DFT results

HSE06 ΔSCF on r2SCAN geometries gives a Ga atom (neighbours O at 1.83, 1.83, 1.83 and 1.92 Å; nearest metal In at 2.93 Å) in a-InGaZnO4 (cooling rate 3 K/ps) (sample 7, generated by quenching, no defect introduced) (remark: not checked against measurements; a learned potential made the glass) a core-level Ga 2p binding-energy shift (relative to its element's mean in the defect-free film) of 0.36 eV.